Computed values

a free-standing (100) film of 6 cation layers cut from monoclinic (P21/c) HfO2, with 4 H2O taken up on each face per 27 Å² cell by one-shot HSE06 on r²SCAN+rVV10 orbitals and geometries (remark: not checked against measurements; some molecules are loosely bound and turn easily; sensitive to the arrangement of H; the k-mesh can miss a band edge) → ionisation energy (mean of both faces) 8.47 eV, electron affinity (mean of both faces) 2.54 eV, calculated band gap (counting any surface states) 5.9 eV
free-standing (112)-oriented anatase TiO2 film (I41/amd, 6 cation layers thick), with 1 × (3 O replaced by 2 N) on each face per 29 Å² cell by HSE06 on r²SCAN+rVV10 geometries (remark: not checked against measurements; the k-mesh can miss a band edge) → ionisation energy (mean of both faces) 7.40 eV, electron affinity (mean of both faces) 3.73 eV, calculated band gap (counting any surface states) 3.7 eV
a free-standing (001) film of 6 cation layers cut from polar orthorhombic (Pca21) ZrO2, polar axis c, with 3 H2O taken up on each face and 1 × (H⁺ taken off on the positive face and H⁺ added on the negative face) per 27 Å² cell by one-shot HSE06 on r²SCAN+rVV10 orbitals and geometries (remark: not checked against measurements; some molecules are loosely bound and turn easily; sensitive to the arrangement of H; the k-mesh can miss a band edge) → ionisation energy (polarization's positive face) 7.13 eV, ionisation energy (polarization's negative face) 6.23 eV, electron affinity (polarization's positive face) 1.47 eV, electron affinity (polarization's negative face) 0.58 eV, calculated band gap (counting any surface states) 5.7 eV
freestanding Hf0.5Zr0.5O2 membrane with (110) faces and 8 cation layers, derived from the tetragonal P42/nmc polymorph, indexed on a 3.6 × 3.6 × 5.2 Å cell, Hf and Zr in alternate planes, with 2 H2O taken up on each face per 26 Å² cell by HSE06 on r²SCAN+rVV10 geometries (remark: not checked against measurements; it may have no barrier to the lower form; sensitive to the arrangement of H; only metastable; the k-mesh can miss a band edge) → ionisation energy (mean of both faces) 6.68 eV, electron affinity (mean of both faces) 0.75 eV, calculated band gap (counting any surface states) 5.9 eV